DFT results

ωB97M-V/SMD//B3LYP-D4 predicts that the first activated complex formed as NH3 splits the tungsten–oxygen bond of WO2(OH)-OWO2OH (a cluster mimicking WO3) in aqueous solution (3 further explicit waters, etchant at 1 mol/L, a path on which the metal first binds the new group; at this point: W-N forms and H transfer) has a Wiberg index of the scissile W–O bond to the leaving group of 0.86, an IAO charge on the central W atom of 2.13 e, a leaving-oxygen IAO charge of -0.83 e and a W-N Wiberg bond order (forming bond) of 0.05.
ωB97M-V/SMD//B3LYP-D4 gives the first intermediate in the aqueous cleavage of the W-O bond of WO2(OH)-OWO2OH (a cluster model of WO3) by H3PO4 (3 further explicit waters, etchant at 1 mol/L, a path on which the metal first binds the new group; at this point: with the bond whole and a new group other than water on the metal) a Wiberg index of the scissile W–O bond to the leaving group of 0.92, an IAO charge on the central W atom of 2.11 e and a leaving-oxygen IAO charge of -0.81 e.
ωB97M-V/SMD//B3LYP-D4 predicts that the second intermediate in the aqueous cleavage of the W-O bond of WO2(OH)-OWO2OH (a cluster model of WO3) by acetic acid (3 further explicit waters, etchant at 1 mol/L, a path on which the metal first binds the new group; at this point: with the bond whole and a new group other than water on the metal) has a Wiberg index of the scissile W–O bond to the leaving group of 0.27, an IAO charge on the central W atom of 2.06 e and a leaving-oxygen IAO charge of -0.84 e.